Calculated properties

r2SCAN gives YZrCu2Al2 (P-6m2) a formation energy of -0.44 eV/atom. LDA predicts that ZnCdHg2SeTe3 (Pmm2) has a formation energy of -0.27 eV/atom. PET-OMat-S+D3(BJ) (machine-learned potential) predicts that CdHgZn<sub>3</sub>S<sub>5</sub> (R3m, rhombohedral) has a formation energy of -0.67 eV/atom. AM05 predicts that Au<sub>2</sub>TeS (Cmc2<sub>1</sub>, orthorhombic) (remark: doubtful: it relaxed to a cell whose proportions differ from the given one's by over 8%) has a formation energy of 0.21 eV/atom. PET-MAD-S 1.6 (machine-learned potential) gives Pd<sub>3</sub>PtSn<sub>4</sub> (Pm, monoclinic) a formation energy of -0.52 eV/atom. LDA gives KAgZnS<sub>2</sub> (P2/c, monoclinic) a formation energy of -0.80 eV/atom. r2SCAN gives MgIn<sub>2</sub>HfO<sub>6</sub> (R3, rhombohedral) a formation energy of -2.60 eV/atom. PBEsol+SOC gives Cs<sub>3</sub>ClBr<sub>2</sub> (P-3m1, trigonal) a formation energy of -1.94 eV/atom.